Calculated properties

At the rSCAN level, monoclinic Tl2LaAcTe4 (P2/m) shows a calculated electronic band gap of 1.45 eV. At the HSE06 level, the (001) surface of CrRh2Te4 (C2/m) (5.9 Å film) shows a calculated electronic band gap of 0.00 eV. At the HSE12 level, monoclinic Al4In4Se3S5 (Pm) shows a calculated electronic band gap of 1.67 eV. When ScSi (Cmcm) is measured, the band gap is 0 eV (metallic, no gap). According to HSE06, ScSi (Pnma) has a calculated electronic band gap of 0.00 eV.